Calculated properties

[HSE06] monoclinic V5Ta [P2/m] (remark: doubtful: it relaxed to a cell whose proportions differ from the given one's by over 8%): volume = 14 Å³ per atom
[MACE-MPA-0 (machine-learned potential)] tetragonal Al4Ni [I4/mmm]: volume = 15 Å³ per atom
[PBEsol] orthorhombic HgMgSeTe [Pmm2], P on the Te site, x_P = 12.5%: a = 4.409 Å, cell parameter along the b axis = 4.437 Å, c = 6.128 Å, average bond length at the dopant site (4 nearest neighbors) = 2.468 Å, change in average atomic volume = -2.074 %
[r2SCAN] MgScPtAu [F-43m], (110) surface, 9.2 Å film: DOS within ~0.2 eV of E_F = 0.621 states/eV per atom